* GaAlPBr, two-dimensional (2D) nanosheet: GGA-PBEsol electron affinity 4.93 eV
* ordered WSe1.5S0.5, two-dimensional (2D) nanosheet: GGA-PBEsol (remark: doubtful) electron affinity 3.43 eV
* rutile titanium dioxide(100) slab [#136], 13.9 Å thick layer: GGA-PBEsol electron affinity 5.42 eV [observed: TiO2 (rutile, P42/mnm): electron affinity = 3.9 eV (approximate)]
* ordered Mg0.75Zn0.25O, slab cut parallel to the (100) plane, with a thickness of about 8 Å: GGA-PBE electron affinity 2.52 eV